Computed values

Within rev-vdW-DF2, an ordered monolayer of the amine C4H11N (R-NH2 → RNH2*, R = butyl) on clean ZrN(100) surface (molecular coverage 4.77 nm⁻², 1 per periodic cell) is found to have a number of gauche bonds in the tails of 0 per cell, a mean number of bonds to the surface of 1 per molecule and a bond length from the molecule's N to the surface's Zr of 2.45 Å.
An ordered monolayer of the carboxylic acid C7H5F9O2 (R-COOH → RCOO* + ½ H2, R = 1H,1H,2H,2H-perfluorohexyl) on bare Al(111) (2.9 molecules per nm², 1 per cell) was studied in rev-vdW-DF2, where its number of gauche bonds in the tails equals 0 per cell, its mean number of bonds to the surface equals 2 per molecule and its mean bond length from the molecule's O to the surface's Al equals 1.92 Å.